DFT results

- bismuth indium telluride (BiIn2Te2) (space group R-3m, rhombohedral): r2SCAN+rVV10 volume per atom 36.4 Å3/atom
- Mn3FeGeAs (space group P4mm): r2SCAN maximum atomic magnetic moment μ_max 3.58 μB, saturation magnetization 1.58 T, magnitude of the spin polarization at the Fermi level 16 %, E(lowest non-FM order) − E(FM) 5.9 meV per magnetic atom